Computed values

monoclinic ordered Ba1.5Sr0.5HfSe3S [C2] was studied in MACE-MPA-0 (machine-learned potential), where its bulk modulus B equals 30 GPa.